| formula | symmetry | method | remark | relative total energy (Pm3̄m phase taken as zero) [meV/atom] |
|---|---|---|---|---|
| Sb | Im3̄m | PET-OMat-S (machine-learned potential) | - | 203.6 |
| HfPbO₃ | P4mm | PBE | - | -25.17 |
| hexagonal close-packed Si | - | LAK | doubtful: it includes the strain energy of another functional's geometry | 215.6 |
| NaNbO3 | R3m | WC | doubtful: it includes the strain energy of another functional's geometry | -6.11 |
| tetragonal TiPbO₃ | - | r²SCAN | doubtful: it includes the strain energy of another functional's geometry | -27.06 |
| YAH (AlYO₃) | - | AM05 | doubtful: it includes the strain energy of another functional's geometry | -5.43 |
| ZrSrO₃ | P4mm | SevenNet-l3i5+D3(BJ) (machine-learned potential) | - | -4.93 |
| body-centered cubic Sn | - | optB88-vdW | doubtful | 28.84 |
| tetragonal SnSrO₃ | I4/mcm | PBEsol | - | -38.13 |
| AlBiO₃ | P4mm | WC | - | -38.42 |
| rhombohedral perovskite NbKO₃ | - | MACE-MPA-0 (machine-learned potential) | - | -12.56 |
| tetragonal BaTiO3 | P4mm | PBE | - | -10.13 |
| CsPbBr3 | I4/mcm | PBE | - | -17.56 |
| ZrPbO₃ | Amm2 | PBEsol | - | -46.00 |
| SrTiO3 | P4mm | MACE-MPA-0 (machine-learned potential) | - | -1.30 |